DFT results

Calculations on scheelite-type gadolinium(III) arsenate with r²SCAN yield a largest atomic moment of 6.89 μB, a magnetisation of 0.00 T and a lead of parallel spins over the best other order of -1 meV per magnetic atom.

Calculations on Ac2CuO4 in Pbcm with r²SCAN yield a largest atomic moment of 0.50 μB, a magnetisation of 0.00 T and a lead of parallel spins over the best other order of -84 meV per magnetic atom.

Calculations on Fe3Pt5Al in C2 with r²SCAN yield a largest atomic moment of 3.26 μB, a magnetisation of 0.96 T, a size of the spin polarisation at Fermi level of 18 % and a lead of parallel spins over the best other order of 71 meV per magnetic atom.

Calculations on Rb2GdThO3N in Pm with r2SCAN+rVV10 yield a largest atomic moment of 6.86 μB, a magnetisation of 0.00 T and a lead of parallel spins over the best other order of -2 meV per magnetic atom.

Calculations on ScCoNi in Imma with r²SCAN yield a largest atomic moment of 1.44 μB, a magnetisation of 0.31 T, a size of the spin polarisation at Fermi level of 44 % and a lead of parallel spins over the best other order of 16 meV per magnetic atom.

Calculations on SnTcSb10As12Te36 in Pm with r2SCAN+rVV10 yield a largest atomic moment of 1.70 μB, a magnetisation of 0.00 T, a size of the spin polarisation at Fermi level of 0.00 % and a lead of parallel spins over the best other order of -14 meV per magnetic atom.

Calculations on Zr3Ru4Bi in P4/mmm with r2SCAN+rVV10 (remark: the magnetic order is undecided) yield a largest atomic moment of 0.30 μB, a magnetisation of 0.07 T, a size of the spin polarisation at Fermi level of 81 % and a lead of parallel spins over the best other order of 9 meV per magnetic atom.

With r2SCAN+rVV10, we obtain for LiGdHg14Be4Se20 in P1 (remark: the magnetic order is undecided) a largest atomic moment of 6.99 μB, a magnetisation of 0.08 T and a lead of parallel spins over the best other order of -2 meV per magnetic atom.

Calculations on Ag2Ru2O7 in Fd-3m with r²SCAN yield a largest atomic moment of 1.16 μB, a magnetisation of 0.15 T, a size of the spin polarisation at Fermi level of 12 % and a lead of parallel spins over the best other order of -24 meV per magnetic atom.

With r2SCANh, we obtain for Ca2ZnMn2(CN2)5 in C2/m a largest atomic moment of 4.23 μB, a magnetisation of 0.00 T and a lead of parallel spins over the best other order of -22 meV per magnetic atom.

Calculations on Zr4Mn3Fe3Ni2 in P63/mmc with r²SCAN (remark: the magnetic order is undecided) yield a largest atomic moment of 3.14 μB, a magnetisation of 0.54 T, a size of the spin polarisation at Fermi level of 12 % and a lead of parallel spins over the best other order of -1 meV per magnetic atom.

Calculations on A15 Ti3Ir in Pm-3n with r²SCAN yield a largest atomic moment of 0.34 μB, a magnetisation of 0.07 T, a size of the spin polarisation at Fermi level of 1 % and a lead of parallel spins over the best other order of -4 meV per magnetic atom.